Computed values

[BEEF-vdW] Ag1 Au1 Cu12 Ga2 (Imm2, No. 44) (remark: doubtful: it includes the strain energy of another functional's geometry): energy relative to the composition-weighted average of AuCu6Ga and AgCu6Ga in their P-6m2 forms = -0.029 meV atom⁻¹